At the ωB97X level, Hg$_2$Cd$_2$MgO$_5$ (space group P1) (remark: doubtful: it includes the strain energy of another functional's geometry) shows a mixing energy relative to MgCd$_4$O$_5$ and MgHg$_4$O$_5$ in the I$\bar{4}$ structure of -2.508 meV per atom.